Calculated properties

Crystal; Space group; Case; Theory; Result
CuPt2Rh; Pmmm; constrained to the CoPt2Cu lattice; rev-vdW-DF2+SOC; mean density of states in a window of roughly ±0.2 eV centred on E_F 1.161 states/eV per atom
AlZnSc2; P4/mmm; -; AM05; "mean density of states in a window of roughly ±0.2 eV centred on E_F 0.639 states/eV per atom; Fermi velocity averaged over the Fermi surface 3.452 10⁵ m/s"
VZr2C3; I4/mmm; -; DFT (LDA); mean density of states in a window of roughly ±0.2 eV centred on E_F 0.390 states/eV per atom
Al3CoTa2; R-3m; at 5 GPa; BEEF-vdW; mean density of states in a window of roughly ±0.2 eV centred on E_F 0.795 states/eV per atom